First-principles data

VMnNi14 [P4/mmm, No. 123], neutral Mn_{Ni} center (site 2 of 5), 32-site supercell, all Δμ = 0 relative to the elemental phases; DFT-PBEsol; defect formation energy: -0.24 eV
BaCa2MgSi2O8 [P-3, No. 147], Fe_{Si} center, 1 in every 6 substituted; DD-RSH-CAM (remark: doubtful: the run may have ended in a false, metastable or unconverged electronic or spin state); computed widest gap near the Fermi level: 6.327 eV; computed gap between filled and empty levels: 0.000 eV; largest spin moment on one atom: 3.910 μB
Ag2CdHg3Al2S8 [C2, No. 5]; PBE0 (remark: doubtful: it includes the strain energy of another functional's geometry); energy of mixing from AgCd2AlS4 and AgHg2AlS4 in the Ama2 structure: -2.083 meV/atom
Rb3MnH5 [I4/mcm, No. 140], neutral V_{H} center (1-fold site), 36-atom supercell; DFT-r2SCAN (remark: not the ground state; doubtful: the run may have ended in a false, metastable or unconverged electronic or spin state); net spin moment of the cell: 19 μB
Au5Cu4 [I4/mmm]; DFT-PBEsol; energy of formation: -0.03 eV/atom
WRh3 [Pmmn, No. 59], (100) surface plane, 4.3 Å thick layer; r2SCAN+SOC (remark: doubtful: it includes the strain energy of another functional's geometry); surface energy: 2.55 J/m2
EuFeO3 [Pnma, No. 62], (100) surface plane, 10.7 Å thick layer; DFT-HSE06 (remark: not the ground state; doubtful: the result may owe much to the strain of another method's geometry); net moment: 2.20 μB/atom
Hf2Ir [I4/mcm], Ag substituting for Ir, 25% Ag; PBEsol+SOC; density of states within about 0.4 eV of the Fermi level: 1.100 states/eV per atom
LaSbO4 [C2/c, No. 15], (001) surface plane, 10.2 Å thick layer; SevenNet-0 (machine-learned potential); surface energy: 0.95 J/m2
TaW4Mo5 [P4/mmm, No. 123], (101) surface plane, 6.2 Å thick layer; DFT-r2SCAN; work function: 3.84 eV
RuIr7 [Fm-3m, No. 225], neutral Ru_{Ir} center (next to 12 Ir), Ir-rich environment, 32 atoms per supercell; DFT-HSE06 (remark: doubtful: it includes the strain energy of another functional's geometry); defect formation energy: 0.01 eV
La2PdZn [P21/m, No. 11]; DFT-PBEsol; elastic Debye temperature: 139.2 K